Simulation summary

Q: What does DFT-PBE give for NaScSi2O6 in C2/c?
A: The theoretical density is 3.10 g/cc, the energy above the lowest-energy combination of other phases is -30 meV per atom and the E_coh is 6.20 eV per atom.

Task: estimate the r2SCAN+rVV10 result for LaI2 in No. 164.
Answer: theoretical density 5.42 g/cc, energy above the lowest-energy combination of other phases 73 meV per atom, E_coh 3.93 eV per atom and DOS(EF) 0.72 per eV per atom

Q: What does r2SCAN+D4 give for CH3PBr2 in No. 8?
A: The theoretical density is 2.42 g/cc and the energy above the lowest-energy combination of other phases is 51 meV per atom.

Q: What does r2SCAN+rVV10 give for Ta2CCl2 in No. 164?
A: The theoretical density is 8.76 g/cc, the E_coh is 6.54 eV per atom and the DOS(EF) is 0.297 per eV per atom.

Task: estimate the r2SCAN+U result for Rb2CrF6 in Fm-3m.
Answer: theoretical density 3.66 g/cc

Task: estimate the r2SCAN+U result for LiZn2V3O8 in No. 12.
Answer: theoretical density 4.86 g/cc and energy above the lowest-energy combination of other phases 14 meV per atom

Q: What does r2SCAN+rVV10 give for Y3Cu3As4 in No. 166?
A: The theoretical density is 6.50 g/cc, the energy above the lowest-energy combination of other phases is 36 meV per atom, the E_coh is 4.85 eV per atom and the DOS(EF) is 0.08 per eV per atom.

Task: estimate the DFT-PBE result for Ta3Ni3OsB in No. 63.
Answer: theoretical density 14.47 g/cc, energy above the lowest-energy combination of other phases 18 meV per atom, E_coh 7.11 eV per atom and DOS(EF) 0.45 per eV per atom